Simulation summary

* Pb6STe5 (space group #12): DFT-HSE06 calculated band gap 1.02 eV
* Ti3Pt3Ge2Si (space group #156): DFT-r2SCAN calculated band gap 1.09 eV
* NaLiCd2I6 (space group #8): r²SCAN0 calculated band gap 4.27 eV
* Na3TaSe4 (space group #121): DFT-HSE06 calculated band gap 3.12 eV
* Mg2ScCu3 (space group #123), lattice parameters set to Mg2ScPd3 values: vdW-DF-cx calculated band gap 0.00 eV
* AlCoIrNi (space group #47): DFT-r2SCAN calculated band gap 0.00 eV
* SrPbLaTaO6 (space group #8), lattice parameters set to BaSrLaTaO6 values: mBJ calculated band gap 4.14 eV
* Na2AgTlBr3Cl3 (space group #1): DFT-HSE06 (remark: doubtful: the cell may not be fully relaxed) calculated band gap 1.52 eV